Computed values

crystal  symmetry  method  remark  E$_{mix}$ (ref. TiPd$_{3}$ and ZrPd$_{3}$, both P63/mmc) [meV per atom]
trigonal Zr$_{3}$TiPd$_{12}$  P$\bar{3}$m1  optB88-vdW  doubtful: it includes the strain energy of another functional's geometry  7.072